| formula | case | theory | remark | initial-state Zn 1s binding-energy shift (relative to its element's mean in the defect-free film) [eV] | initial-state Zn 1s binding-energy shift (relative to the same atom without the defect) [eV] |
|---|---|---|---|---|---|
| non-crystalline InGaZnO4 | Zn atom (bonded to 4 O and 1 H; to 4 O without the defect; 1.82 Å from the defect) at interstitial H (charge -1; as H on metal; nearest metals Zn at 1.7 Å, Zn at 1.8 Å, Ga at 3.0 Å, Ga at 3.0 Å and Zn at 3.2 Å) | DFT (r2SCAN) | not checked against measurements; a learned potential made the glass; usually not the lowest form at this charge; without the cell's charged background, about 0.2 eV higher per unit of positive charge; with the core hole its sign may differ | 0.25 | -0.12 |